According to r2SCAN+rVV10, the band of the O-H stretch of OH bonded to three Mg (6 modes per cell) at the reacting site before the step O-H* + HfCl4 → O-HfCl3* + HCl on hydroxylated MgO(111), with 13.1 bridging OH per nm² (0.9 nm² cell) (remark: such values missed their lab check in r2SCAN+rVV10) has a minimum harmonic wavenumber among the band's modes of 3899 cm^-1 and a highest harmonic normal-mode frequency within the band of 3904 cm^-1. According to HSE06 on r2SCAN+rVV10 geometries, wurtzite AlN with La on 8.33% of the cation sites, with the dopants filling adjacent basal planes in turn (stress-free, Al44La4N48 cell, uniform polarization reversal through the layered hexagonal structure) (remark: not checked against measurements) has a polarization switching barrier of 298.9 meV per formula unit. At the r2SCAN+rVV10 level, the band of the antisymmetric Ge-H stretch of GeH3 bonded to Ge (2 modes per cell) at the reacting site after the step GeH4(g) → GeH3* + H* (at two bonded surface atoms (bare Ge and bare Ge)) on otherwise H-covered Ge(110) (1.4 nm² cell) (remark: the product may have lower forms) shows a bond length averaged over the stretching bonds of 1.529 angstrom and a bond-parallel Cartesian force constant k$_∥$ between the two bonded atoms of 15.8 eV/Å². According to PW6B95-D3(BJ)//ωB97X-D3(BJ), the reactant complex of the gas-phase reaction Hf(CH3O)3Cp + SiF(OH)(OSiH3)2 → Hf(OSiF(OSiH3)2)(CH3O)3 + CpH (singlet; second reactant: a molecular model of a silanol beside a fluoride; surface modeled: silica) (remark: not checked against measurements) has a ΔH(298 K) relative to separated reactants of -66.3 kJ/mol. At the PBEsol (partly with r2SCAN force constants) + T-matrix and Boltzmann transport level, Si replacing Ga in IGZO (space group R3m) (orientationally averaged, ordered configuration, +1 charge state, without scattering by free carriers) (remark: the same calculation in r2SCAN missed its lab check on dopants that give free carriers; the defect's scattering is probably a little low; the real, disordered material conducts heat much less well) shows a defect concentration n$_d$ that lowers κ$_L$ by 10% at 300 K of 2.3e+20 cm⁻³. At the rev-vdW-DF2 level, the reaction TaCp(CO)4(g) + 3 Al(CH3)3(g) + 28/11 H2(g) → Al3Ta(s) + CpH(g) + 27/22 C2H4(g) + 4 CO(g) + 72/11 CH4(g) (remark: this method missed its lab check, putting depositions too far uphill) shows an electronic reaction energy ΔE$_r$ of -0.37 eV, a thermodynamic driving force as ΔG of reaction at 200 °C, each gas at 1 bar of -3.36 eV, a thermodynamic driving force as ΔG of reaction at 300 °C, each gas at 1 bar of -4.02 eV and a thermodynamic driving force as ΔG of reaction at 400 °C, each gas at 1 bar of -4.65 eV. At the r2SCAN+rVV10 level, one Ni atom on free-standing monolayer 1H-WS2 with O in place of one S of the upper face (at the transition state for passing through) shows a structural deformation energy of the sheet of 3.77 eV. At the DFT-PBEsol level, the fcc Ir(111)/hcp Ti(0001)/fcc Ir(111) junction with 7 atomic layers of Ti (bottom/middle/top, surface cell ratio 16:13:16, ε$_{max}$ = 1.8%, in-plane rotation of close-packed rows between adjacent crystals 14° (lower interface), 14° (upper interface), twin-related leads) (remark: the same calculation in r2SCAN missed its lab check; an idealized interface) shows an adhesion energy of the Ti/upper Ir interface of 5.83 J m⁻². At the transition-state theory on optB88-vdW//r2SCAN+rVV10 level, the reaction O-H* + Hf(NO3)4 → O-Hf(NO3)3* + HNO3 on β-Si$_3$N$_4$(0001) with 6.0 OH/nm² and 6.0 NH/nm² (1.50 nm² surface unit cell, gas-phase pressure of 10 Pa) (remark: r2SCAN+rVV10 missed its lab check on sticking probabilities; includes a surface proton's move; the slab has a lower form) shows an Arrhenius parameter E$_a$ for the rate constant from the adsorbed state at 250 °C of 1.01 eV and a log10(k/s⁻¹) from the adsorbed state at 250 °C of 2.4. According to rev-vdW-DF2//PBE0-D3(BJ), the gas-phase reaction AlH2(dmap) → AlH(CH3N(CH3)CH2CH(CH2)O) + H2 (dmap: 1-dimethylamino-2-propoxide) (remark: the same calculation in ωB97M-V missed its lab check on main-group barriers) has an enthalpy barrier at 298 K for one step of 230.9 kJ/mol. According to transition-state theory on r2SCAN+rVV10, the reaction Hf(OiPr)4 → C12H27HfO4* + H* (by C-H scission; Hf(OiPr)4 = tetraisopropoxohafnium) at a full inhibitor layer of acetylacetone (enol) (bound by Hacac → C5H7O2* + ½ H2; 2.7 per nm²) on bare W(110) (1.48 nm² cell, gas at 10 Pa) (remark: not checked against measurements; assumes that the H is carried off; with estimated vibrations) has a log10(r$_{net}$ / s⁻¹) per site at 150 °C, competing reactions neglected of -20.0, a log10(r$_{net}$ / s⁻¹) per site at 250 °C, competing reactions neglected of -17.4 and a log10(r$_{net}$ / s⁻¹) per site at 350 °C, competing reactions neglected of -15.6. At the DFT-r2SCAN level, nitrogen incorporated in place of oxygen in an amorphous oxide of In, Ga and Zn in the atomic ratio 10:1:1 (charge -1, as a nitride ion, with N bonded to In at 2.11 Å, In at 2.13 Å, In at 2.16 Å, In at 2.38 Å) (remark: a learned potential made the glass) shows a highest defect-mode frequency in the harmonic, fixed-host approximation of 631 cm^-1 and a Bader charge on that N atom of -1.50 e.